DFT results

Q: What does r2SCAN give for an isolated Os impurity in Hf$_{5}$ScN$_{4}$ [C2/m, #12]?
A: The enthalpy of solution of Os is 2.32 eV, the osmium solution energy E$_{sol}$ at saturation is 3.75 eV and the misfit volume of Os is -7.4 Å3.

Q: What does r2SCAN give for an isolated Os impurity in tetragonal iron disilicide?
A: The enthalpy of solution of Os is -0.38 eV, the osmium solution energy E$_{sol}$ at saturation is 1.06 eV and the misfit volume of Os is 8.3 Å3.